Simulation summary

* HgZn4S4Se in Imm2: PBEsol bulk modulus 72 GPa
* Ta2MoS5Se in Cm: rVV10 bulk modulus 54 GPa
* Hf3TaS2Se6 in P2/m: rVV10 bulk modulus 38 GPa
* LaCe3In2Ge4 in Amm2: PBEsol bulk modulus 70 GPa
* Sc2NbB6 in P6/mmm: r2SCAN bulk modulus 230 GPa
* CaPtZn3 in Cmcm: PET-OMAD-S (machine-learned potential) bulk modulus 79 GPa
* In4Ga3N7 in I-4m2: GFN1-xTB (tight binding) bulk modulus 86 GPa
* Ag5BiTe6 in C2/m: PBEsol bulk modulus 69 GPa
* CuZn3Ga in Cmcm: PBEsol bulk modulus 96 GPa
* Sc8Se6Te3S3 in P2/m: MACE-MPA-0+D3(BJ) (machine-learned potential) bulk modulus 32 GPa
* CaZnP in C2/m: PET-OMat-S (machine-learned potential) bulk modulus 56 GPa
* VCo2Ni3 in Cm: SevenNet-0 (machine-learned potential) bulk modulus 169 GPa